Relaxed structures from a DFT study of CH2 adsorbed on Ru(0001) precovered with 2.5 acac per nm²

They can include metastable forms and reference structures, such as a clean host or a free molecule. Learned potentials proposed many of the starting structures, and made any amorphous part.

A slab (C21H30O8Ru100), relaxed in rev-vdW-DF2 with the first 50 atoms held:
159
Lattice="13.5531 0 0 -6.7765 11.7373 0 0 0 25" pbc="T T F"
Ru 0 1.565 6
Ru 2.711 1.565 6
Ru 5.421 1.565 6
Ru 8.132 1.565 6
Ru 10.842 1.565 6
Ru -1.355 3.912 6
Ru 1.355 3.912 6
Ru 4.066 3.912 6
Ru 6.777 3.912 6
Ru 9.487 3.912 6
Ru -2.711 6.26 6
Ru 0 6.26 6
Ru 2.711 6.26 6
Ru 5.421 6.26 6
Ru 8.132 6.26 6
Ru -4.066 8.607 6
Ru -1.355 8.607 6
Ru 1.355 8.607 6
Ru 4.066 8.607 6
Ru 6.776 8.607 6
Ru -5.421 10.955 6
Ru -2.711 10.955 6
Ru 0 10.955 6
Ru 2.711 10.955 6
Ru 5.421 10.955 6
Ru 1.355 0.782 8.138
Ru 4.066 0.782 8.138
Ru 6.777 0.782 8.138
Ru 9.487 0.782 8.138
Ru 12.198 0.782 8.138
Ru 0 3.13 8.138
Ru 2.711 3.13 8.138
Ru 5.421 3.13 8.138
Ru 8.132 3.13 8.138
Ru 10.843 3.13 8.138
Ru -1.355 5.477 8.138
Ru 1.355 5.477 8.138
Ru 4.066 5.477 8.138
Ru 6.777 5.477 8.138
Ru 9.487 5.477 8.138
Ru -2.711 7.825 8.138
Ru 0 7.825 8.138
Ru 2.711 7.825 8.138
Ru 5.421 7.825 8.138
Ru 8.132 7.825 8.138
Ru -4.066 10.172 8.138
Ru -1.355 10.172 8.138
Ru 1.355 10.172 8.138
Ru 4.066 10.172 8.138
Ru 6.777 10.172 8.138
Ru 8.121 6.276 10.238
Ru 0.009 1.565 10.268
Ru 2.718 1.56 10.255
Ru 5.412 1.573 10.274
Ru 8.136 1.562 10.274
Ru 10.829 1.557 10.256
Ru -1.345 3.919 10.252
Ru 1.369 3.918 10.275
Ru 4.068 3.909 10.256
Ru 6.788 3.904 10.294
Ru 9.477 3.924 10.252
Ru 2.696 6.249 10.283
Ru -2.715 6.262 10.27
Ru 0.002 6.26 10.324
Ru 5.417 6.251 10.284
Ru -4.074 8.613 10.255
Ru -1.348 8.614 10.28
Ru 1.343 8.605 10.29
Ru 4.063 8.608 10.276
Ru 6.77 8.614 10.271
Ru 2.708 10.945 10.286
Ru 5.42 10.943 10.276
Ru -5.426 10.951 10.286
Ru -2.712 10.962 10.285
Ru -0.011 10.956 10.277
Ru 1.366 0.788 12.301
Ru 6.75 0.808 12.31
Ru 9.487 0.792 12.347
Ru 12.231 0.813 12.322
Ru -0.02 3.121 12.29
Ru 5.441 3.133 12.319
Ru 10.869 3.13 12.309
Ru 4.09 5.446 12.305
Ru 6.767 5.454 12.338
Ru 5.402 7.8 12.347
Ru -2.731 7.856 12.307
Ru -4.083 10.154 12.315
Ru 1.342 10.183 12.343
Ru 4.084 10.162 12.331
Ru 4.061 0.818 12.384
Ru 2.696 3.135 12.445
Ru 8.142 3.093 12.436
Ru 1.363 5.421 12.388
Ru -1.439 5.453 12.367
Ru 9.538 5.49 12.406
Ru -0.042 7.817 12.41
Ru 2.718 7.789 12.351
Ru 8.148 7.869 12.366
Ru -1.382 10.188 12.36
Ru 6.809 10.16 12.47
C 8.173 6.352 13.718
O -2.833 5.119 14.11
H 7.149 5.79 14.072
H 3.305 7.949 14.168
H 11.995 1.089 14.324
C 10.534 3.722 14.347
O 4.386 10.208 14.336
O 9.437 1.003 14.368
C 2.095 2.569 14.445
C 2.523 4.003 14.433
O 1.544 4.938 14.405
O 1.311 10.011 14.384
C 5.64 10.648 14.395
O 3.876 0.958 14.519
C 9.078 3.376 14.493
O 5.551 7.685 14.505
C 1.199 8.712 14.489
O -1.462 10.015 14.454
C 8.618 2.03 14.583
C -0.079 8.043 14.617
C 6.76 9.734 14.645
H 8.632 6.446 14.719
C -1.324 8.761 14.725
H 6.821 0.822 14.822
H 1.038 2.509 14.751
C 12.538 0.309 14.935
H 4.178 5.362 14.855
C 2.422 7.947 14.902
H 8.448 4.124 14.996
H -0.06 7.035 15.04
H -3.431 8.457 15.038
H 0.024 0.619 15.091
C 2.936 1.554 15.101
C 6.396 8.409 15.098
H 4.522 3.651 15.233
C 3.737 4.422 15.239
H 2.205 6.916 15.197
H 7.61 10.182 15.17
C 7.342 1.672 15.308
H -1.081 3.455 15.3
H 6.654 2.524 15.385
H -2.432 6.989 15.368
C -2.473 8.085 15.435
C 11.4 3.337 15.529
H 2.925 8.525 15.697
H 11.973 0.347 15.885
H 11.194 2.312 15.852
H 7.609 1.316 16.321
H 3.424 4.619 16.285
H 11.158 4.015 16.37
C 6.919 7.937 16.428
C 2.69 1.227 16.548
H 7.988 8.171 16.532
H -2.41 8.381 16.5
H 6.751 6.86 16.551
H 1.622 1.016 16.72
H 3.299 0.369 16.856
H 2.939 2.102 17.173
H 6.388 8.475 17.233

A slab (C21H30O8Ru100), relaxed in rev-vdW-DF2 with the first 50 atoms held:
159
Lattice="13.5531 0 0 -6.7765 11.7373 0 0 0 25" pbc="T T F"
Ru 0 1.565 6
Ru 2.711 1.565 6
Ru 5.421 1.565 6
Ru 8.132 1.565 6
Ru 10.842 1.565 6
Ru -1.355 3.912 6
Ru 1.355 3.912 6
Ru 4.066 3.912 6
Ru 6.777 3.912 6
Ru 9.487 3.912 6
Ru -2.711 6.26 6
Ru 0 6.26 6
Ru 2.711 6.26 6
Ru 5.421 6.26 6
Ru 8.132 6.26 6
Ru -4.066 8.607 6
Ru -1.355 8.607 6
Ru 1.355 8.607 6
Ru 4.066 8.607 6
Ru 6.776 8.607 6
Ru -5.421 10.955 6
Ru -2.711 10.955 6
Ru 0 10.955 6
Ru 2.711 10.955 6
Ru 5.421 10.955 6
Ru 1.355 0.782 8.138
Ru 4.066 0.782 8.138
Ru 6.777 0.782 8.138
Ru 9.487 0.782 8.138
Ru 12.198 0.782 8.138
Ru 0 3.13 8.138
Ru 2.711 3.13 8.138
Ru 5.421 3.13 8.138
Ru 8.132 3.13 8.138
Ru 10.843 3.13 8.138
Ru -1.355 5.477 8.138
Ru 1.355 5.477 8.138
Ru 4.066 5.477 8.138
Ru 6.777 5.477 8.138
Ru 9.487 5.477 8.138
Ru -2.711 7.825 8.138
Ru 0 7.825 8.138
Ru 2.711 7.825 8.138
Ru 5.421 7.825 8.138
Ru 8.132 7.825 8.138
Ru -4.066 10.172 8.138
Ru -1.355 10.172 8.138
Ru 1.355 10.172 8.138
Ru 4.066 10.172 8.138
Ru 6.777 10.172 8.138
Ru -2.706 6.264 10.24
Ru 2.722 6.261 10.243
Ru -0.009 1.554 10.269
Ru 2.711 1.566 10.28
Ru 5.416 1.561 10.284
Ru 8.138 1.56 10.275
Ru 10.842 1.568 10.269
Ru -1.373 3.918 10.275
Ru 1.37 3.923 10.263
Ru 4.068 3.916 10.274
Ru 6.783 3.9 10.281
Ru 9.495 3.902 10.277
Ru 0.003 6.268 10.277
Ru 5.434 6.257 10.271
Ru 8.126 6.251 10.256
Ru -4.051 8.611 10.256
Ru -1.343 8.602 10.284
Ru 1.36 8.598 10.275
Ru 4.085 8.607 10.296
Ru 6.77 8.605 10.259
Ru -5.421 10.943 10.274
Ru -0.013 10.943 10.281
Ru 2.702 10.942 10.272
Ru 5.401 10.95 10.258
Ru -2.721 10.956 10.312
Ru 9.514 0.737 12.333
Ru 1.317 0.778 12.34
Ru 12.217 0.758 12.293
Ru 0 3.146 12.312
Ru 5.427 3.145 12.339
Ru 8.174 3.116 12.334
Ru 4.03 5.483 12.305
Ru 6.8 5.476 12.338
Ru 9.543 5.507 12.319
Ru -2.694 7.771 12.296
Ru 2.737 7.775 12.336
Ru 8.163 7.817 12.315
Ru 1.34 10.154 12.328
Ru 4.088 10.173 12.31
Ru 6.79 10.191 12.34
Ru 4.046 0.783 12.385
Ru 6.788 0.762 12.351
Ru 2.726 3.152 12.358
Ru -1.294 5.444 12.383
Ru 1.333 5.435 12.364
Ru 5.441 7.8 12.43
Ru -4.133 10.147 12.357
Ru -1.398 10.142 12.362
Ru 10.871 3.101 12.463
Ru -0.008 7.813 12.47
C 0.043 4.771 13.838
H 7.461 0.779 14.117
H 0.153 3.626 14.125
O 7.818 9.799 14.108
H 0.773 0.956 14.304
O 8.526 3.099 14.336
H 3.161 7.935 14.309
C 7.709 8.409 14.333
O 1.238 9.905 14.349
O 9.828 0.522 14.42
O 2.716 2.992 14.437
O 5.475 2.995 14.38
C 9.782 3.535 14.422
O 6.853 5.652 14.374
H 9.345 5.698 14.375
C 1.04 8.586 14.38
C 5.387 1.695 14.483
C 6.284 7.974 14.516
O -1.661 9.94 14.48
C 4.111 1.017 14.573
C 2.849 1.703 14.573
C -0.293 8.011 14.634
C 10.906 2.64 14.669
C 5.993 6.587 14.702
C 6.616 0.939 14.891
C 10.736 1.242 14.948
H 0.015 5.188 14.861
C 2.214 7.819 14.927
H 4.121 0.005 14.979
C 1.641 0.939 15.041
C 9.898 4.931 14.984
H 4.224 5.361 15.038
H -2.618 5.259 15.122
H 2.015 6.754 15.087
H 5.636 8.679 15.06
C -1.271 8.94 15.141
H -1.787 3.107 15.153
H -0.257 7.064 15.181
H -3.866 8.139 15.167
H -4.934 11.631 15.297
H -0.372 11.689 15.305
H 5.489 11.56 15.41
C 8.637 8.024 15.468
H 7.199 1.579 15.572
C 4.865 6.089 15.567
H 8.464 6.992 15.789
C 11.628 0.551 15.944
H 1.206 1.485 15.897
H 9.345 4.952 15.942
H 2.513 8.308 15.875
H 4.262 6.899 15.987
H 8.442 8.695 16.329
H 5.334 5.525 16.391
H 12.262 1.248 16.506
C -1.728 8.806 16.566
H 4.22 11.712 16.638
H -2.021 7.769 16.79
H -2.563 9.483 16.78
H -0.881 9.053 17.23

A slab (C21H30O8Ru100), relaxed in rev-vdW-DF2 with the first 50 atoms held:
159
Lattice="13.5531 0 0 -6.7765 11.7373 0 0 0 25" pbc="T T F"
Ru 0 1.565 6
Ru 2.711 1.565 6
Ru 5.421 1.565 6
Ru 8.132 1.565 6
Ru 10.842 1.565 6
Ru -1.355 3.912 6
Ru 1.355 3.912 6
Ru 4.066 3.912 6
Ru 6.777 3.912 6
Ru 9.487 3.912 6
Ru -2.711 6.26 6
Ru 0 6.26 6
Ru 2.711 6.26 6
Ru 5.421 6.26 6
Ru 8.132 6.26 6
Ru -4.066 8.607 6
Ru -1.355 8.607 6
Ru 1.355 8.607 6
Ru 4.066 8.607 6
Ru 6.776 8.607 6
Ru -5.421 10.955 6
Ru -2.711 10.955 6
Ru 0 10.955 6
Ru 2.711 10.955 6
Ru 5.421 10.955 6
Ru 1.355 0.782 8.138
Ru 4.066 0.782 8.138
Ru 6.777 0.782 8.138
Ru 9.487 0.782 8.138
Ru 12.198 0.782 8.138
Ru 0 3.13 8.138
Ru 2.711 3.13 8.138
Ru 5.421 3.13 8.138
Ru 8.132 3.13 8.138
Ru 10.843 3.13 8.138
Ru -1.355 5.477 8.138
Ru 1.355 5.477 8.138
Ru 4.066 5.477 8.138
Ru 6.777 5.477 8.138
Ru 9.487 5.477 8.138
Ru -2.711 7.825 8.138
Ru 0 7.825 8.138
Ru 2.711 7.825 8.138
Ru 5.421 7.825 8.138
Ru 8.132 7.825 8.138
Ru -4.066 10.172 8.138
Ru -1.355 10.172 8.138
Ru 1.355 10.172 8.138
Ru 4.066 10.172 8.138
Ru 6.777 10.172 8.138
Ru 2.716 1.558 10.249
Ru 8.143 6.266 10.235
Ru 0.008 1.562 10.268
Ru 5.406 1.575 10.277
Ru 8.133 1.565 10.277
Ru 10.838 1.571 10.279
Ru -1.357 3.921 10.27
Ru 1.359 3.912 10.271
Ru 4.067 3.913 10.256
Ru 6.778 3.911 10.287
Ru 9.48 3.911 10.273
Ru 2.695 6.25 10.28
Ru -2.712 6.257 10.263
Ru 0.005 6.262 10.293
Ru 5.421 6.261 10.289
Ru -4.072 8.616 10.258
Ru -1.35 8.616 10.277
Ru 1.347 8.602 10.284
Ru 4.063 8.607 10.28
Ru 6.774 8.608 10.275
Ru -0.012 10.949 10.281
Ru 5.42 10.949 10.281
Ru -5.422 10.954 10.287
Ru -2.709 10.961 10.285
Ru 2.711 10.953 10.276
Ru 1.375 0.793 12.311
Ru 6.74 0.798 12.343
Ru 9.482 0.782 12.326
Ru 12.23 0.809 12.349
Ru -0.025 3.141 12.29
Ru 5.41 3.159 12.31
Ru -1.397 5.468 12.312
Ru 4.094 5.453 12.301
Ru 6.774 5.465 12.347
Ru -2.724 7.809 12.309
Ru -4.082 10.15 12.316
Ru 1.354 10.162 12.33
Ru 4.066 10.172 12.326
Ru 4.043 0.821 12.374
Ru 2.698 3.147 12.429
Ru 8.11 3.129 12.41
Ru 10.853 3.167 12.364
Ru 1.355 5.423 12.385
Ru 9.516 5.481 12.367
Ru -0.042 7.794 12.405
Ru 2.722 7.788 12.357
Ru 5.411 7.815 12.357
Ru 8.161 7.865 12.371
Ru -1.394 10.162 12.357
Ru 6.809 10.161 12.424
C 8.238 6.344 13.75
H 6.47 0.212 14.137
H 7.204 5.843 14.103
H 3.36 7.871 14.141
H 11.873 1.292 14.168
O 9.304 0.897 14.36
C 8.233 1.66 14.408
C 1.971 2.521 14.373
C 2.532 3.949 14.408
O 1.618 4.939 14.403
O 1.328 9.961 14.37
O 4.272 10.253 14.354
C 5.474 10.786 14.407
O 3.787 0.953 14.5
O 10.741 3.341 14.514
O 5.607 7.798 14.519
C 1.243 8.658 14.468
O -1.456 9.927 14.455
C 8.358 3.103 14.615
C -0.025 7.979 14.613
C 6.656 9.949 14.625
H 0.916 2.574 14.689
H 8.698 6.491 14.742
C -1.284 8.667 14.701
C 6.949 0.997 14.833
C 12.308 0.484 14.861
C 2.477 7.913 14.883
H -3.385 8.214 14.909
C 2.729 1.443 15
H 4.22 5.167 15.016
H 0.01 6.967 15.026
H 6.168 1.701 15.137
H 7.495 3.562 15.109
C 9.646 3.576 15.092
C 6.413 8.592 15.077
H 7.485 10.452 15.13
H -0.245 0.793 15.175
H 2.269 6.89 15.213
H 4.456 3.42 15.288
C 3.715 4.232 15.316
H -2.294 6.877 15.437
C -2.427 7.965 15.4
H 7.194 0.287 15.644
H 2.994 8.52 15.646
H 11.574 0.599 15.68
C 2.352 0.95 16.372
C 9.698 4.291 16.416
H 3.352 4.364 16.354
C 7.052 8.159 16.371
H -2.467 8.366 16.431
H 8.118 8.428 16.382
H -4.282 11.599 16.441
H 10.665 4.795 16.544
H 8.874 5.014 16.503
H 6.931 7.078 16.518
H 1.327 1.225 16.653
H 3.036 1.415 17.104
H 9.569 3.554 17.227
H 6.572 8.693 17.209
